According to r²SCAN, Cu$_4$ScZn$_2$ [I4/mmm, tetragonal] has a number of electrons in occupied 3d states per Sc atom of 2.0, a normalized first moment of the occupied Sc 3d projected density of states about E$_F$ of -2.11 eV, a number of electrons in occupied 3d states per Cu atom of 9.8, a normalized first moment of the occupied Cu 3d projected density of states about E$_F$ of -3.26 eV, a number of electrons in occupied 3d states per Zn atom of 10 and a normalized first moment of the occupied Zn 3d projected density of states about E$_F$ of -7.61 eV.
According to r²SCAN, ScHfMn4 [F-43m] has a number of electrons in occupied 3d states per Sc atom of 2.0, a normalized first moment of the occupied Sc 3d projected density of states about E$_F$ of -1.68 eV, a number of electrons in occupied 5d states per Hf atom of 3.3, a normalized first moment of the occupied Hf 5d projected density of states about E$_F$ of -1.86 eV, a number of electrons in occupied 3d states per Mn atom of 5.7 and a normalized first moment of the occupied Mn 3d projected density of states about E$_F$ of -2.81 eV.
At the r2SCAN+rVV10 level, Br$_4$Hf [P2/c, monoclinic] shows a number of electrons in occupied 5d states per Hf atom of 2.5, a number of electrons in occupied 4p states per Br atom of 5.3 and a mean energy of the filled bromine 4p states measured from the valence band edge of -1.66 eV.
At the r²SCAN level, AlBa$_2$F$_{11}$Sn$_2$ [P3$_2$, trigonal] shows a number of electrons in occupied 5p states per Ba atom of 5.9, a mean energy of the filled barium 5p states measured from the valence band edge of -10.81 eV, a number of electrons in occupied 3p states per Al atom of 0.5, a mean energy of the filled aluminum 3p states measured from the valence band edge of -4.95 eV, a number of electrons in occupied 5s states per Sn atom of 1.6 and a mean energy of the filled tin 5s states measured from the valence band edge of -2.95 eV.
According to r²SCAN, Al$_{18}$Mg$_3$Mo$_2$ [Fd$\bar{3}$m, cubic] has a number of electrons in occupied 4d states per Mo atom of 5.9, a normalized first moment of the occupied Mo 4d projected density of states about E$_F$ of -2.96 eV, a number of electrons in occupied 3p states per Al atom of 2.2 and a normalized first moment of the occupied Al 3p projected density of states about E$_F$ of -4.20 eV.
According to r2SCAN+U, F$_5$NiY [C2/c, monoclinic] has a number of electrons in occupied 4d states per Y atom of 0.9, a mean energy of the filled yttrium 4d states measured from the valence band edge of -3.40 eV, a number of electrons in occupied 3d states per Ni atom of 8.1, a mean energy of the filled nickel 3d states measured from the valence band edge of -1.42 eV, a number of electrons in occupied 2p states per F atom of 5.6 and a mean energy of the filled fluorine 2p states measured from the valence band edge of -2.84 eV.
According to r2SCAN+rVV10, BrCl$_5$Cs$_2$Th [I4mm, tetragonal] has a number of electrons in occupied 5p states per Cs atom of 6.0, a mean energy of the filled cesium 5p states measured from the valence band edge of -6.18 eV, a number of electrons in occupied 6d states per Th atom of 2.1, a number of electrons in occupied 5f states per Th atom of 0.7, a mean energy of the filled thorium 5f states measured from the valence band edge of -0.86 eV and a number of electrons in occupied 4p states per Br atom of 5.5.
At the r²SCAN level, Zr2Ti2In3 [Cmmm] shows a number of electrons in occupied 5p states per In atom of 2.4 and a normalized first moment of the occupied In 5p projected density of states about E$_F$ of -2.91 eV.
At the r2SCAN+rVV10 level, Te$_2$Ti [R$\bar{3}$m, rhombohedral] shows a number of electrons in occupied 3d states per Ti atom of 2.8, a normalized first moment of the occupied Ti 3d projected density of states about E$_F$ of -2.39 eV, a number of electrons in occupied 5s states per Te atom of 1.8, a normalized first moment of the occupied Te 5s projected density of states about E$_F$ of -11.17 eV, a number of electrons in occupied 5p states per Te atom of 4.4 and a normalized first moment of the occupied Te 5p projected density of states about E$_F$ of -2.76 eV.
At the r2SCAN+rVV10 level, Cs$_3$Te$_6$Th$_2$Y [C2/m, monoclinic] shows a number of electrons in occupied 5p states per Cs atom of 6.0, a normalized first moment of the occupied Cs 5p projected density of states about E$_F$ of -10.41 eV, a number of electrons in occupied 4d states per Y atom of 1.9, a number of electrons in occupied 6d states per Th atom of 2.7, a number of electrons in occupied 5f states per Th atom of 0.5 and a normalized first moment of the occupied Th 5f projected density of states about E$_F$ of -2.77 eV.
According to r2SCAN+rVV10, Na3Ce3PaS8 [R-3m] has a number of electrons in occupied 3p states per S atom of 4.7 and a mean energy of the filled sulfur 3p states measured from the valence band edge of -3.51 eV.
According to r²SCAN, CuIn$_4$ [P4/mmm, tetragonal] has a number of electrons in occupied 3d states per Cu atom of 9.7, a normalized first moment of the occupied Cu 3d projected density of states about E$_F$ of -3.58 eV, a number of electrons in occupied 5s states per In atom of 1.2, a normalized first moment of the occupied In 5s projected density of states about E$_F$ of -5.32 eV, a number of electrons in occupied 5p states per In atom of 2.0 and a normalized first moment of the occupied In 5p projected density of states about E$_F$ of -3.17 eV.
According to r²SCAN, Ni3Sn2 [R-3m] has a number of electrons in occupied 3d states per Ni atom of 8.9, a normalized first moment of the occupied Ni 3d projected density of states about E$_F$ of -1.99 eV, a number of electrons in occupied 5s states per Sn atom of 1.5, a normalized first moment of the occupied Sn 5s projected density of states about E$_F$ of -8.08 eV, a number of electrons in occupied 5p states per Sn atom of 2.8 and a normalized first moment of the occupied Sn 5p projected density of states about E$_F$ of -3.96 eV.
According to r²SCAN, Al$_2$Cu$_3$Pd [C2/m, monoclinic] has a number of electrons in occupied 4d states per Pd atom of 9.4, a normalized first moment of the occupied Pd 4d projected density of states about E$_F$ of -4.03 eV, a number of electrons in occupied 3d states per Cu atom of 9.8, a normalized first moment of the occupied Cu 3d projected density of states about E$_F$ of -3.31 eV, a number of electrons in occupied 3p states per Al atom of 2.4 and a normalized first moment of the occupied Al 3p projected density of states about E$_F$ of -4.28 eV.
According to r²SCAN, Rh$_2$Sn$_4$Sr$_3$ [C2/m, monoclinic] has a number of electrons in occupied 4d states per Rh atom of 8.6, a normalized first moment of the occupied Rh 4d projected density of states about E$_F$ of -2.31 eV, a number of electrons in occupied 5s states per Sn atom of 1.6, a normalized first moment of the occupied Sn 5s projected density of states about E$_F$ of -7.42 eV, a number of electrons in occupied 5p states per Sn atom of 3.1 and a normalized first moment of the occupied Sn 5p projected density of states about E$_F$ of -2.33 eV.
At the r2SCAN+rVV10 level, GeP$_2$Rb$_2$ [Ibam, orthorhombic] shows a number of electrons in occupied 4p states per Rb atom of 6.0, a mean energy of the filled rubidium 4p states measured from the valence band edge of -11.86 eV, a number of electrons in occupied 4s states per Ge atom of 1.3, a mean energy of the filled germanium 4s states measured from the valence band edge of -9.38 eV, a number of electrons in occupied 4p states per Ge atom of 2.5 and a number of electrons in occupied 3p states per P atom of 4.1.